Simulation summary

We ran hybrid DFT (HSE06) on the Cd_Ga–Si_Ga complex in wurtzite gallium nitride (charge +1, spin 1/2, about C1 symmetry, nucleus: Ga with 4 N at 1.93 to 1.97 Å, 5.16 Å from the atom with the most spin) and found that its ⁶⁹Ga nuclear quadrupole coupling eQV_zz/h is 3.47 MHz, its asymmetry of the EFG tensor is 0.54, its net spin within the atom's Voronoi cell is 0.002 electrons, its Ns↑ − Ns↓ in the atom's PAW sphere is -0.001 electrons, its integrated p spin density inside the atomic PAW sphere is 0.002 electrons and its d-orbital spin population in the atom's PAW sphere is 0.002 electrons.
We ran DD-PBE0 on HSE06 geometries on Hg_Ga in β-gallium oxide (charge +1, spin 1, on the Ga site with 6 O at a mean 2.00 Å, about Cs symmetry, nucleus: Ga with 4 O at 1.82 to 1.86 Å, 3.39 Å from the atom with the most spin, mean of 2 alike) and found that its ⁶⁹Ga nuclear quadrupole coupling eQV_zz/h is 15.4 MHz and its net spin within the atom's Voronoi cell is 0.000 electrons.